| formula | functional | remark | result |
|---|---|---|---|
| RuO₂(110) (P4₂/mnm)/SrNiF₆(112̄0) (R3̄m) | r2SCAN+rVV10 with HSE06 band edges | this method failed a lab check: a barrier's change between two metals on one substrate | Schottky barrier height for electrons 0.55 eV; Schottky barrier height for holes 3.29 eV |
| monolayer Bi₂Se₃ on a HfN(100) electrode | r2SCAN+rVV10 with HSE06 band edges | the sheet didn't stay whole; this method failed a lab check: a barrier's change between two contacts, against spectra | Schottky barrier height for holes 1.823 eV |
| P42/nmc HfO2(001) on Amm2 BaTiO3(100) | r2SCAN+rVV10 with HSE06 band edges | - | Ev(film) - Ev(substrate) -0.83 eV; Ec(film) - Ec(substrate) 1.96 eV |
| CdTe/Zn₀.₁₂₅Cd₀.₈₇₅Te heterostructure, strained to CdTe (001) | HSE06+SOC | - | Ec(second layer) - Ec(first layer) 0.034 eV; Ev(first layer) - Ev(second layer) -0.031 eV; computed Eg(first layer) 1.266 eV; computed Eg(second layer) 1.270 eV |
| YAlO₃(001) (Pnma)/Mo(110) (Im3̄m) stack | r2SCAN+rVV10 | this method missed its lab check | static dielectric constant κ of the film's parent bulk crystal perpendicular to the interface 17.1; optical permittivity ε_opt of the film material (bulk crystal, along the film normal) 3.94 |
| TiRu on 3C-SiC(001) | r2SCAN with HSE06 band edges | this method failed its lab check | Schottky barrier height for electrons 1.32 eV; Schottky barrier height for holes 0.90 eV |
| HfGe on Si(111) | r2SCAN with HSE06 band edges | - | Schottky barrier height for electrons 0.04 eV; Schottky barrier height for holes 1.08 eV |
| I4/mmm NbPd3(112) on R-3 MgPSe3(0001) | r2SCAN+rVV10 | this method failed a lab check: work of separation | ideal work of separation 1.28 J/m2 |